First-principles data

1. cubic La2O3 (space group Ia-3), interstitial N: DFT (r2SCAN) net atomic charge of N from Bader analysis, defect charge state +3 0.43 e, net atomic charge of N from Bader analysis, defect charge state +2 0.08 e, net atomic charge of N from Bader analysis, defect charge state 0 -0.64 e, net atomic charge of N from Bader analysis, defect charge state -1 -1.04 e, net atomic charge of N from Bader analysis, defect charge state -3 -1.66 e
2. HfZrO4 (space group Cmmm), interstitial N: DFT (r2SCAN) (remark: this charge state isn't settled) net atomic charge of N from Bader analysis, defect charge state -5 -1.65 e